Computed values

r²SCAN gives tetragonal B$_{3}$Cr$_{5}$ in I4/mcm a permittivity at 633 nm (ε1) of 1.2 and a permittivity at 633 nm (ε2) of 19.

r2SCAN+rVV10 shifted to the HSE06 gap predicts that trigonal BiFrKNa in P$\bar{3}$m1 has a refractive index at long wavelengths of 2.94, an electronic permittivity of 8.65, a refractive index at 589 nm of 2.91, a birefringence at long wavelengths of 0.206, a birefringence at 589 nm of 0.273 and an onset of direct absorption at 1 per μm of 0.56 eV.

r2SCAN+rVV10 gives hexagonal AcI$_{3}$ in P6$_{3}$/m an electron density of states mass of 0.67 m_e, an effective density of conduction states at 300 K of 1.4e+19 per cm³, a distance to the next conduction band of 0.50 eV, a hole mass of 1.7 m_e, a hole density of states mass of 3.5 m_e and an effective density of valence states at 300 K of 1.6e+20 per cm³.

r²SCAN predicts that LaBi5O9 in Cm has an electrons per atom (filled shells, Bi 6p) of 1.4, a band centre from the valence band top (filled shells, Bi 6p) of -3.77 eV, an electrons per atom (filled shells, O 2p) of 4.9 and a band centre from the valence band top (filled shells, O 2p) of -2.64 eV.